First-principles data

When Mn on Ga's site next to S on N's site in wurtzite GaN (P63mc) (charge 0, Cs symmetry) is calculated with PBEsol at r2SCAN's lattice, the mean separation of the defect's sulfur atom from 3 neighbouring gallium atoms is 2.239 Å.